Computed values

Calculations on the (010) face of HfRh6Al5 in Cmmm (18.9 Å film) with DFT-r2SCAN yield a work function φ of 4.96 eV. Calculations on a neutral vacant P site (site 1 of 3) in In5GaP6 in C2 (36-atom cell) with r²SCAN+D3(BJ)-ATM (remark: doubtful: the moment doesn't fit the electron count, so bands are partly filled on this k-mesh) yield a total spin magnetic moment of the cell of 0.833 μB and a maximum site-projected spin moment of 0.056 μB.